Computed values

We ran DFT-r2SCAN on Fe substituting for Ni in La2Ni2Ga (space group P4/mbm) (1 in 12) and found that its substitution energy is 1.81 eV. When the point defect Sb_Se (site 2 of 4) in InGa3Se4 (space group No. 25) (sublattice concentration 1/16) is calculated with N12 (remark: doubtful), the net spin moment of the cell is 0.189 μB and the largest spin moment on one atom is 0.039 μB. When BaAg3Sb2 (space group No. 12) is calculated with DFT-HSE06 (remark: doubtful: it includes the strain energy of another functional's geometry), the formation energy is -0.48 eV/atom. We ran optB88-vdW on the neutral point defect V_S (site 2 of 3) in Hf2Zr2S3Se5 (space group No. 1) (48-atom cell, chemical potentials of the pure elements) (remark: doubtful: it includes the strain energy of another functional's geometry) and found that its formation energy is 4.01 eV.